Simulation summary

Formula	Case	Method	Remark	net growth per cycle (GPC) of Pt at 400 °C [atoms/nm²]	net growth per cycle (GPC) of Si at 400 °C [atoms/nm²]
thermal ALD of PtSi on Si-terminated PtSi(011) (axes b < a < c) from PtCl2(CO)2, then Si3H8	doses: 10 Pa for 2 s then 100 Pa for 10 s, with 5 s purges	a mean-field microkinetic model on RPBE//rev-vdW-DF2 (worse than guessing on published processes)	this model missed its lab check; growth from the precursor alone may be false; the model has no sink for the precursor's carbon, so any that stays limits growth; some by-products' volatility is assumed; saturation is unsure, as dense layers rebuild the surface; self-limited growth, off the film's composition	0.57	0.30